DFT results

compound; case; theory; remark; log10 of the net rate per site in s⁻¹, ignoring competing reactions (250 °C); log10 of the net rate per site in s⁻¹, ignoring competing reactions (400 °C); log10 of the net rate per site in s⁻¹, ignoring competing reactions (550 °C)
amorphous SiO2 with 4.1 OH/nm²; "reaction O-[C4H12NSi]* + MoOCl4 → O-MoCl4(O[C4H12NSi])* at a full inhibitor layer of bis(dimethylamino)dimethylsilane (bound by SiMe2(NMe2)2 + H* → SiC4H12N* + C2H7N; 2.1 per nm²), lateral cell area 1.45 nm², under 10 Pa of gas"; transition-state theory on r²SCAN+rVV10; "not checked against measurements; one patch of a glass that a learned potential made; the adsorbed precursor is ionized, so this holds only at about one per cell; the product can fall back, so it assumes a further step that takes 1 s; the slab has a lower form; with estimated vibrations"; -13.7; -13.7; -13.8